DFT results

Formula, Symmetry, Case, Functional, Remark, Average electron effective mass [m_0], observed
CaBi2O6, P-31m, "+1% biaxial strain in the (10-10) plane, other dimensions held", HSE06, -, 0.37, -
Cu2Al2SSe3, "P1, No. 1", -, r2SCAN, -, 0.18, -
MgTl2CdF6 (magnesium thallium cadmium fluoride), "P4/mmm, No. 123", P = 6 GPa, HSE06, -, 0.44, -
GaB3NPAs2, "Cm, No. 8", -, PBEsol+D3(BJ), -, 0.50, -
C28H16N2, C2/c, +2.4% shear strain between [010] and [001], r²SCAN+D3(BJ)-ATM, doubtful, 4.37, -
Ca-Li-Bi compound CaLiBi, "P6_3/mmc, No. 194", -, rMS-RPBEl, doubtful: the gap is so narrow that the bands may be inverted, 0.37, -
BiSe2, C2/m, "-3.6% uniaxial strain along [010], other dimensions held", r²SCAN+D3(BJ), -, 0.23, -
C18H12, "C2/c, No. 15", P = 0.5 GPa, LDA, -, 1.24, -
hexagonal CdS, -, uniaxial strain ∥ [1-100]: -0.5%, r2SCAN, -, 0.16, unstrained CdS (P63mc): electron mass 0.2 m_e (0 K)
NaIBr2, "R-3m, No. 166", -, SCAN, -, 0.46, -
C24H22N2O4, P-1, at 1.5 GPa, non-SCC DFTB+LJ (tight binding), -, 2.70, -
C3H20N4O10, "Fmm2, No. 42", P = 2 GPa, PBEsol+D3, doubtful, 0.66, -
C10H24N2O4, "C2/m, No. 12", -, rVV10, doubtful, 4.31, -
AsOF, "P2_1, No. 4", -, rMS-RPBEl, -, 1.13, -
NiTa2Br12 (nickel tantalum bromide), "P-1, No. 2", -, PBEsol, -, 2.11, -
Ca2MnO3 (calcium manganese oxide), "Immm, No. 71", uniaxial strain ∥ [010]: +1.2%, PBEsol, -, 1.32, -
GaScO3 (gallium scandium oxide), "R3m, No. 160", -, PBEsol, -, 0.28, -
beta-tridymite SiO2, "P6_3/mmc, No. 194", -, PBEsol, -, 0.58, "SiO2 (amorphous): electron mass 0.5 m_e (film, tunnelling effective mass, thermally grown thin oxide, Fowler-Nordheim tunnelling)"
C4Cl3CoO4Si, "R3, No. 146", -, HSE06+D3, -, 8.82, -
chalcopyrite AgInS2, -, "-1.5% [110] uniaxial strain, lateral dimensions fixed", PBEsol, doubtful: the gap is so narrow that the bands may be inverted, 0.06, -
InSbSe, "Cm, No. 8", -, r²SCAN+rVV10, -, 0.26, -
C8H14O4, P1, at 1.5 GPa, r²SCAN+D3(BJ), doubtful, 5.84, -
ZrSn5N8 (zirconium tin nitride), "R-3m, No. 166", -, GLLB-SC, -, 0.15, -
BeAs2 (beryllium arsenide), "C2/c, No. 15", (001)-plane biaxial strain: -1.6%, HSE06, doubtful, 0.37, -
K2ZrF4Br2, "I4/mmm, No. 139", -, LDA, doubtful, 3.34, -
Ag5FI4, "I4/mmm, No. 139", -, GFN1-xTB (tight binding), -, 0.59, -
Al2In4SbPAs4, Cm, -, r²SCAN+rVV10, -, 0.07, -
AlGaS2Te, Pmm2, +1.5% shear strain between [100] and [001], r²SCAN+rVV10, doubtful, 0.54, -
TiSnS4, I-4, -, PBEsol, -, 0.65, -
C4H12Br4FeP, F-43m, -, HISS, doubtful, 2.15, -
AgC6F5, "Cmcm, No. 63", [001]–[100] shear strain: +2.25%, LDA, -, 1.43, -
C5H5FIN, "P2_1/m, No. 11", P = 4.5 GPa, rVV10, -, 1.09, -